Fr₂NpO₃ (Cmc2₁) / r²SCAN+U / 6d orbital population per Np atom (occupied states): 1.7 / barycentre of the filled part of the Np 6d band referenced to the valence band edge Ev: -3.64 eV / 5f orbital population per Np atom (occupied states): 3.7 / barycentre of the filled part of the Np 5f band referenced to the valence band edge Ev: -1.47 eV / 2p orbital population per O atom (occupied states): 4.9 / barycentre of the filled part of the O 2p band referenced to the valence band edge Ev: -3.01 eV
Na₄Mn₂O₅ (Fddd) / r²SCAN / average on-site plus induced spin moment μs per Mn: 3.83 Bohr magnetons
Sr₂MgCu₃Ge₄ (P-4m2) / r²SCAN / average volume per atom: 19.5 A^3/atom
Cs₃Cd₂Br₃Cl₄ (Immm) / r²SCAN+rVV10 / average QTAIM atomic volume of Cs: 38.4 Å3 / average QTAIM atomic volume of Cd: 16.0 Å3 / average QTAIM atomic volume of Br: 34.8 Å3 / average QTAIM atomic volume of Cl: 33.9 Å3
FrCo(SO₄)₂ (P-1) / r²SCAN+U / electron effective mass at 2° from [110]: 32 m₀
ScCo₃B₂ (P6/mmm) / r²SCAN / scandium electric field gradient (Vzz): 2.43 ×10²¹ V/m² / Sc quadrupolar asymmetry parameter ηQ: 0.00 / Sc quadrupolar coupling constant CQ (absolute value): 12.9 MHz / frequency of the uppermost Sc NQR line: 2.77 MHz / cobalt electric field gradient (Vzz): 4.32 ×10²¹ V/m² / Co quadrupolar asymmetry parameter ηQ: 0.39
UPt2 (Cmcm) / r²SCAN / formation energy from the elements: -0.92 eV per atom
BaRuGaP (P4/nmm) / r²SCAN (remark: elastically unstable) / C11: 114 GPa / C12: 48.2 GPa / C13: 31.1 GPa / C33: 94.2 GPa / C44: -16.5 GPa / C66: 65.9 GPa
clinopyroxene SrMnGe₂O₆ / r²SCAN+U / ⟨q_Bader⟩(Sr): 1.66 e / ⟨q_Bader⟩(Mn): 1.58 e / ⟨q_Bader⟩(Ge): 2.44 e / ⟨q_Bader⟩(O): -1.35 e
Ba4Zn3Ge5 (P-6m2) / r²SCAN / wavelength of the reflectance dip: 520 nm / reflectance at the dip: 37 %
Sc₆Te₂S (C2/m) / r²SCAN / spectral reflectance R(λ) at 450 nm: 38 % / spectral reflectance R(λ) at 550 nm: 46 % / spectral reflectance R(λ) at 633 nm: 48 % / spectral reflectance R(λ) at 650 nm: 49 %
Am2BN2I (P21/m) / r²SCAN / magnitude of the Am spin magnetic moment with spin-orbit coupling: 5.89 Bohr magnetons
Cr3Ir (Pm-3n) / r²SCAN / logarithmic volume derivative of the magnetic moment: 2.62 / B: 165 GPa
Nb3Sb2Te5 (I-43m) / r²SCAN / B/G ratio: 1.40 / vl: 4.91 km s⁻¹ / speed of sound (transverse waves): 2.97 km s⁻¹ / mean sound speed: 3.28 km s⁻¹ / θD: 338 K / κph,min: 0.72 W m-1 K-1
CaPd₃Si₂ (P6/mmm) / r²SCAN / average QTAIM atomic volume of Ca: 13.8 Å3 / average QTAIM atomic volume of Pd: 20.1 Å3 / average QTAIM atomic volume of Si: 14.0 Å3
Cd₂SnBr₆ (C2/m) / r²SCAN+rVV10 / average QTAIM atomic volume of Cd: 17.1 Å3 / average QTAIM atomic volume of Sn: 23.2 Å3 / average QTAIM atomic volume of Br: 36.0 Å3
SrLaPd₂Sb₂ (P6₃/mmc) / r²SCAN+rVV10 / absorption cross section per particle volume (C_abs/V) for a small sphere immersed in water, 400 to 700 nm: 19 μm²/μm³ / absorption cross section per particle volume (C_abs/V) for a small sphere immersed in water, 700 to 1350 nm: 7.8 μm²/μm³
CsPtO3 (P63/mmc) / r²SCAN / E_hull: 0.0 meV per atom / atomization energy per atom: 3.94 eV per atom / density: 6.61 g/cm³ / heat of formation with spin-orbit effects included: -0.988 eV per atom
Hf₂Zr₃NbN₆ (C2/m) / r²SCAN / spectral reflectance R(λ) at 450 nm: 74 % / spectral reflectance R(λ) at 550 nm: 83 % / spectral reflectance R(λ) at 633 nm: 86 % / spectral reflectance R(λ) at 650 nm: 86 %
Nb₃Mo₂Rh (P4/mmm) / r²SCAN / spectral reflectance R(λ) at 450 nm: 57 % / spectral reflectance R(λ) at 550 nm: 68 % / spectral reflectance R(λ) at 633 nm: 71 % / spectral reflectance R(λ) at 650 nm: 71 %
Ni₆In₂AlSn₃ (Pmm2) / r²SCAN / computed Eg: 0.00 eV
Ba₂Cu₆GaSi (R-3m) / r²SCAN / bandwidth of hyperbolic dispersion: 0.00 eV / average interband dielectric loss factor ε″ over the 800–2500 nm band: 38
CaAg₂Ga₂ (I4/mmm) / r²SCAN / shortest Ga–Ga distance: 2.47 Å / shortest Ag–Ga bond length: 2.62 Å / shortest Ca–Ga bond length: 3.34 Å
C₂₂H₁₀N₈PtS₈ (P-1) / r²SCAN+rVV10 / average volume per atom: 13.2 A^3/atom
KTlCu₂F₆ (I422) / r²SCAN+U / potassium electric field gradient (Vzz): -0.094 ×10²¹ V/m² / K quadrupolar asymmetry parameter ηQ: 0.00 / K quadrupolar coupling constant CQ (absolute value): 0.138 MHz / frequency of the uppermost K NQR line: 0.069 MHz / thallium electric field gradient (Vzz): -0.82 ×10²¹ V/m² / Tl quadrupolar asymmetry parameter ηQ: 0.00
La₂Fe₃CoSi₄ (P-4m2) / r²SCAN (remark: metallic, and in good metals electrons carry most of the heat) / B/G ratio: 1.49 / vl: 5.58 km s⁻¹ / speed of sound (transverse waves): 3.32 km s⁻¹ / mean sound speed: 3.68 km s⁻¹ / θD: 427 K / κph,min: 1.0 W m-1 K-1
Rh (P6₃/mmc) / r²SCAN / spectral reflectance R(λ) at 450 nm: 78 % / spectral reflectance R(λ) at 550 nm: 81 % / spectral reflectance R(λ) at 633 nm: 80 % / spectral reflectance R(λ) at 650 nm: 80 %
Hf₅AuSb₃ (P6₃/mcm) / r²SCAN / absorption cross section per particle volume (C_abs/V) for a small sphere immersed in water, 400 to 700 nm: 15 μm²/μm³ / absorption cross section per particle volume (C_abs/V) for a small sphere immersed in water, 700 to 1350 nm: 4.9 μm²/μm³
CuRuTaO₆ (Pc) / r²SCAN+U / Ru quadrupolar coupling constant CQ (absolute value): 34.7 MHz / frequency of the uppermost Ru NQR line: 10.3 MHz / tantalum electric field gradient (Vzz): -7.66 ×10²¹ V/m² / Ta quadrupolar asymmetry parameter ηQ: 0.53 / Ta quadrupolar coupling constant CQ (absolute value): 587 MHz / frequency of the uppermost Ta NQR line: 122 MHz
Ag₈Zn₃Ga₂ (C2/m) / r²SCAN / maximum ρλ over the transport axes: 18.1 ×10⁻¹⁶ Ω m²
Sr₃Tl₂Pb (Cmmm) / r²SCAN / wavelength of the reflectance dip: 510 nm / reflectance at the dip: 46 %
Cd3Te2S (P3m1) / r²SCAN+rVV10 shifted to the HSE06 gap / computed optical absorption onset relative to Eg: 0.07 eV / E_onset (direct absorption, α = 10/μm): 2.91 eV / 589 nm absorption coefficient due to k-conserving transitions: 3.8 per μm / ideal PCE at 0.5 μm absorber thickness (direct transitions only): 27.1 %